{"formula": "NiAgZn₄ intermetallic", "sg": "C2/m, no. 12", "xc": "OFR2", "DOS near EF (about ±0.2 eV) [states/eV per atom]": 0.306}
{"formula": "vanadium molybdenum silicide V₃Mo₃Si₂", "sg": "R32, no. 155", "case": "(101̄0) face, 7.8 Å thick film", "xc": "r2SCAN+D3(BJ)", "DOS near EF (about ±0.2 eV) [states/eV per atom]": 0.855}
{"formula": "calcium palladium antimonide Ca₂Pd₆Sb", "sg": "C2/m, no. 12", "case": "(1 1 0) face, 9.7 Å thick film", "xc": "r2SCAN+D3(BJ)+SOC", "DOS near EF (about ±0.2 eV) [states/eV per atom]": 0.461}
{"formula": "CaLaZn intermetallic", "sg": "I4mm, no. 107", "case": "(1 1 0) face, 10.2 Å thick film", "xc": "HSE", "DOS near EF (about ±0.2 eV) [states/eV per atom]": 0.828}
{"formula": "MgZn₆Ga₂ intermetallic", "sg": "Immm, no. 71", "case": "(0 1 0) face, 3.7 Å thick film", "xc": "HSE", "DOS near EF (about ±0.2 eV) [states/eV per atom]": 0.489}
{"formula": "HfNb2MoC4", "sg": "C2/m", "xc": "HSE", "DOS near EF (about ±0.2 eV) [states/eV per atom]": 0.330}
{"formula": "Ca4YIn5", "sg": "P4/mmm", "case": "(110) surface, 8.0 Å film", "xc": "GGA-PBEsol", "remark": "doubtful", "DOS near EF (about ±0.2 eV) [states/eV per atom]": 0.770}
{"formula": "titanium niobium nitride Ti₄NbN₄", "sg": "I4/m, no. 87", "case": "(1 0 0) face, 6.7 Å thick film", "xc": "r2SCAN+rVV10", "DOS near EF (about ±0.2 eV) [states/eV per atom]": 0.607}
{"formula": "C14 Laves phase ScTc₂ (101̄0)", "sg": "P6₃/mmc, no. 194", "case": "13.5 Å thick film", "xc": "r2SCAN+SOC", "DOS near EF (about ±0.2 eV) [states/eV per atom]": 0.899}
{"formula": "Au2Al", "sg": "Pnma", "case": "(001) surface, 4.4 Å film", "xc": "r2SCAN+SOC", "remark": "doubtful", "DOS near EF (about ±0.2 eV) [states/eV per atom]": 0.488}
{"formula": "uranium bismuth telluride UBiTe", "sg": "P4/nmm, no. 129", "case": "(1 0 0) face, 6.5 Å thick film", "xc": "PBEsol+D4", "DOS near EF (about ±0.2 eV) [states/eV per atom]": 2.435, "spin polarisation near the Fermi level [%]": 96.19, "maximum site-projected spin moment [μ_B]": 2.314}
{"formula": "BaAg₂Zn₂ intermetallic", "sg": "I4/mmm, no. 139", "xc": "r²SCAN", "DOS near EF (about ±0.2 eV) [states/eV per atom]": 0.438}
{"formula": "FePd₆Zn₅ intermetallic", "sg": "C2/m, no. 12", "case": "(1 0 0) face, 6.5 Å thick film", "xc": "HISS", "DOS near EF (about ±0.2 eV) [states/eV per atom]": 0.261, "spin polarisation near the Fermi level [%]": -1.98, "maximum site-projected spin moment [μ_B]": 3.624}
{"formula": "PrCo2Si2", "sg": "I4/mmm", "case": "(100) surface, 3.9 Å film", "xc": "r²SCAN", "DOS near EF (about ±0.2 eV) [states/eV per atom]": 0.453, "spin polarisation near the Fermi level [%]": 35.20, "maximum site-projected spin moment [μ_B]": 1.618}
{"formula": "L12 AuCu₃ (3 1 1)", "case": "6.7 Å thick film", "xc": "LDA", "DOS near EF (about ±0.2 eV) [states/eV per atom]": 0.263}
{"formula": "La2IrGe", "case": "(100) film, about 11 Å thick (on the ordered crystal's own axes), with Y for the outermost La", "xc": "r²SCAN", "DOS near EF (about ±0.2 eV) [states/eV per atom]": 0.905}
{"formula": "ZrPd₂Cu intermetallic", "sg": "Pmmn, no. 59", "case": "(1 0 0) face, 4.6 Å thick film", "xc": "r²SCAN", "DOS near EF (about ±0.2 eV) [states/eV per atom]": 0.464}
{"formula": "scandium nickel silicide ScNiSi₃", "sg": "Cmmm, no. 65", "case": "(1 0 0) face, 7.6 Å thick film", "xc": "HSE", "DOS near EF (about ±0.2 eV) [states/eV per atom]": 0.307}
{"formula": "Ba2Au5Ga", "sg": "I4mm", "xc": "HSE12", "DOS near EF (about ±0.2 eV) [states/eV per atom]": 0.348}
{"formula": "BaMgAuGa₂ intermetallic", "sg": "Imm2, no. 44", "case": "(1 0 0) face, 6.7 Å thick film", "xc": "HSE", "remark": "doubtful", "DOS near EF (about ±0.2 eV) [states/eV per atom]": 0.478}
{"formula": "Ti₂NbAl₃ intermetallic", "sg": "P3̄m1, no. 164", "xc": "optB88-vdW", "DOS near EF (about ±0.2 eV) [states/eV per atom]": 0.645}
{"formula": "Ti₂TaIr intermetallic", "sg": "P4/mmm, no. 123", "xc": "r²SCAN", "DOS near EF (about ±0.2 eV) [states/eV per atom]": 0.797, "average band velocity magnitude at EF [10⁵ m/s]": 3.845}
{"formula": "Sc5Pd4Zn", "sg": "P4/mmm", "xc": "LDA", "DOS near EF (about ±0.2 eV) [states/eV per atom]": 0.777}
{"formula": "Ir₂RhAl₈ intermetallic", "sg": "Immm, no. 71", "case": "(0 0 1) face, 5.7 Å thick film", "xc": "r2SCAN+SOC", "DOS near EF (about ±0.2 eV) [states/eV per atom]": 0.332}